Simulation summary

- V3Nb3S8 [Pmm2, no. 25]: r2SCAN+rVV10 shear modulus 78 GPa, Young's modulus 186 GPa
- ordered ZrIrSb0.5As0.5 [P-4m2, no. 115]: r2SCAN shear modulus 72 GPa, Young's modulus 189 GPa
- V4O5F7 [P1]: r2SCAN+U shear modulus 49 GPa, Young's modulus 100 GPa
- Rh2P [Fm-3m]: r2SCAN shear modulus 93 GPa, Young's modulus 247 GPa
- Be16Pd15Mo [Fm-3m, no. 225]: PBEsol shear modulus 82.7 GPa, Young's modulus 217 GPa
- PbRbCl3 [P63/mmc, no. 194]: r2SCAN+rVV10 shear modulus 3 GPa, Young's modulus 9 GPa
- Mo2Fe3F15 [C2/m, no. 12]: r2SCAN+U shear modulus 28 GPa, Young's modulus 70 GPa
- Ti3VMn2C [F-43m]: r2SCAN shear modulus 71 GPa, Young's modulus 178 GPa
- NaTi(HF2)F4 [P-1]: r2SCAN shear modulus 10 GPa, Young's modulus 24 GPa
- Be9Co2Ge [P-4m2, no. 115]: r2SCAN shear modulus 158 GPa, Young's modulus 356 GPa
- BaC2O4·H2O [C2/m]: r2SCAN+rVV10 shear modulus 19 GPa, Young's modulus 50 GPa
- Sr2MnO3 [Pca21]: r2SCAN shear modulus 45 GPa, Young's modulus 116 GPa
- RbSbO3 [R-3, no. 148]: r2SCAN shear modulus 35 GPa, Young's modulus 91 GPa
- InBi [Pnnm]: r2SCAN+rVV10 shear modulus 13 GPa, Young's modulus 35 GPa
- Cu2ZnMnAs2O8 [C2/m, no. 12]: r2SCAN+U shear modulus 44 GPa, Young's modulus 119 GPa